Simulation summary

When Sn2Ge2SeTe3 (space group Cm) (-1.5% uniaxial strain along [001]) is calculated with GLLB-SC (remark: doubtful), the effective mass of electrons is 0.29 m_e.
When orthorhombic In$_3$PAs$_2$ (space group Imm2, No. 44) is calculated with PBE, the unit-cell edge length a is 4.320 Å, the b lattice parameter is 12.96 Å, the c is 6.109 Å, the theoretical density is 5.100 g/cc and the mean nearest-neighbour distance is 2.617 Å.